{"compound": "VNiIrGa intermetallic", "space_group": "I-4m2, #119", "method": "r2SCAN", "net spin moment [Bohr magnetons per atom]": 0.25}
{"compound": "C18H16N2O2", "space_group": "Pnc2, #30", "method": "r2SCAN+rVV10", "average net Bader charge per C atom [e]": 0.22, "average net Bader charge per H atom [e]": 0.06, "average net Bader charge per O atom [e]": -1.22, "average net Bader charge per N atom [e]": -1.20}
{"compound": "magnesium chromium selenide MgCr5Se8", "space_group": "F-43m, #216", "method": "r2SCAN", "V/N [Å3/atom]": 21.7}
{"compound": "potassium lithium tin telluride K2Li2SnTe4", "space_group": "Fmm2, #42", "method": "HSE06", "theoretical direct band gap [eV]": 1.93, "theoretical SOC-corrected band gap [eV]": 1.56, "theoretical direct gap Eg,dir with spin-orbit coupling included [eV]": 1.82}